Calculations on the (11-20) surface of BaAgZn2 (R3m) (6.7 Å film) with HSE06 yield a calculated E_g of 0.00 eV. Calculations on the (100) InScLa surface (P4/nmm) (9.4-Å-thick slab) with r2SCAN yield a calculated E_g of 0.00 eV. With HSE06, we obtain for ScKSe₂ (R3m) a calculated E_g of 2.40 eV. Calculations on a slab model of the (111) surface of GaRh₃ (~13 Å thick, outermost Ga replaced by Al) with rev-vdW-DF2 yield a calculated E_g of 0.00 eV.